gaseous InCl2⁻, singlet, anion of: indium dichloride by ωB97X-D3(BJ) => In-Cl distance (center to ligand) 2.535 Å, Cl-In-Cl angle 98 degrees